First-principles data

When the loss of one F atom from adsorbed RuF2 to the Ru(0001) surface, leaving RuF* and F* is calculated with optB88-vdW//rev-vdW-DF2 (remark: this method puts whole depositions too far uphill), the ΔEr (each adsorbed species calculated separately) is -0.41 eV.

We ran optB88-vdW//rev-vdW-DF2 on the loss of one H atom from adsorbed CH3CCHCCH to the Mo(321) surface, leaving CH2CCHCCH* and H* (remark: not checked against measurements) and found that its ΔEr (each adsorbed species calculated separately) is -0.18 eV.